Calculated properties

Crystal; Symmetry; System; Method; Remark; Formation energy E_f [eV]
hexagonal NiCu; P63/mmc; neutral nickel vacancy, 36-atom cell, Cu-rich growth conditions; r²SCAN; -; 1.37
monoclinic Mg3YCu8; Cm; neutral copper vacancy (site 4 of 4), 36-atom supercell, referenced to the pure elements; PET-OMAD-S (machine-learned potential); -; 1.29
tetragonal MnPd9Ga2; P4/mmm; neutral palladium vacancy (site 3 of 4), 48-atom supercell, referenced to the pure elements; r2SCAN+rVV10; "not the ground state; doubtful: it includes the strain energy of another functional's geometry"; 1.20
hexagonal EuGaGe; P63/mmc; neutral interstitial europium, 36-atom supercell, referenced to the pure elements; r²SCAN; -; 1.06
monoclinic Hf6Zr2C3N5; Cm; neutral zirconium on the hafnium site (site 1 of 6), 48-atom supercell, referenced to the pure elements; MACE-MPA-0 (machine-learned potential); -; 0.12
Cd4HgZnS6; P3m1; neutral S vacancy (site 2 of 6), 36-atom cell, from the pure elements; PET-OMat-S (machine-learned potential); -; 2.75
tetragonal Ba4BiP; P4/mmm; neutral bismuth vacancy, 24-atom supercell, referenced to the pure elements; HSE06; doubtful: it includes the strain energy of another functional's geometry; 3.61
tetragonal Y2TiNbSi2; P-4m2; neutral titanium on the niobium site, 24-atom supercell, referenced to the pure elements; HSE06; doubtful: it includes the strain energy of another functional's geometry; -0.18
CdZn3S2Se2; Pm; neutral Se vacancy (next to 4 Zn), 32-atom cell, from the pure elements; HSE06; -; 3.87
rhombohedral Sc4CoZnGa2; R-3m; neutral gallium on the scandium site (14-fold site), 32-atom supercell, referenced to the pure elements; vdW-DF-cx; doubtful: it includes the strain energy of another functional's geometry; 1.02
Zr5Sn3Si; P63/mcm; neutral Sn vacancy, 36-atom cell, from the pure elements; r²SCAN; -; 3.88
tetragonal YScCu; I4mm; neutral yttrium on the copper site, 27-atom supercell, referenced to the pure elements; r²SCAN; -; 1.66